## SiO2(101) (α-cristobalite, 4.9 single silanols/nm²), band of the Si-O stretch of OH bonded to Si (mixed with the motion of the slab's own bonds; the lower in wavenumber of 2 such; 2 modes per cell) at the reacting site after the step O-H* + SiMe3(NC4H8) → O-SiMe2(NC4H8)* + CH4, 1.6 nm² supercell
rev-vdW-DF2 results
remark: the product may have lower forms
average interatomic distance in the bonds that stretch: 1.643 Å

## stibnite Sb2S3 (Pnma), Si on S's site, on the 4c site with 3 Sb neighbours at a mean 2.75 Å
r2SCAN+rVV10 with HSE06 band edges results
remark: such peaks were too low in GaN
PL peak position for radiative hole capture by the -2 charge state: 0.56 eV

## beta-N4Si3, vanadium-on-Si substitution, charge -1, spin 1, about Cs symmetry, nucleus: N with 2 Si at 1.69 Å and 1 V at 1.94 Å, 1.94 Å from the atom with the most spin
r2SCAN on HSE06 geometries results
remark: in a test radical the isotropic part was over 25% off the all-electron value
a_iso(¹⁴N): -3.31 MHz
nitrogen-14 anisotropic hyperfine parameter (A∥ − a)/2: 0.08 MHz

## reaction AlCpCl2* → AlCpCl* + Cl* on Al/Cu-terminated η2-CuAl(001) (axes b < c < a)
harmonic transition-state theory on optB88-vdW//rev-vdW-DF2 results
remark: the same calculation in rev-vdW-DF2 missed its lab check on barriers
lg(k_fwd/s⁻¹) at 200 °C: 9.7
lg(k_fwd/s⁻¹) at 300 °C: 10.5
lg(k_fwd/s⁻¹) at 400 °C: 10.9
log10 of the reverse rate constant in s⁻¹ at 300 °C, per site at unit coverages: 13.0
log10 of the reactive sticking coefficient at 300 °C: 0.0

## PtF adsorbate on Pt(111)
rev-vdW-DF2 results
remark: this method missed its lab check
formation energy relative to Pt(s), HF(g) and H2(g): 1.02 eV

## Al(C2H5)2(hfac) adsorbed on Al/Cu-terminated θ-CuAl2(101), hfac: hexafluoroacetylacetonate
optB88-vdW//rev-vdW-DF2 results
remark: the same calculation in rev-vdW-DF2 missed its lab check
surface binding energy of the adsorbate, Eb (negative if bound): -2.06 eV
E_form (ref. Al(s), CH4(g), H2O(g), HF(g), H2(g)): 8.13 eV

## rhombohedral perovskite AlLaO3, Hf-on-Al substitution, charge +1, atom: Al with 6 O at 1.90 to 1.91 Å, 5.4 Å from the defect
r²SCAN results
ground-state Bader charge of Al: 2.52 e
change in Al Bader charge relative to the perfect crystal: 0.00 e

## bilayer of HfSSe (S-Hf-Se from the bottom) on GaSe sliding from AbbA BcA to AbbA CaB stacking, stacking sequence read from the bottom up, capital letters denote anions, lattice-matched by strain
r2SCAN+rVV10 results
remark: not checked against measurements; the shear stress is rough
peak interlayer shear stress (out of AbbA BcA stacking): 332 MPa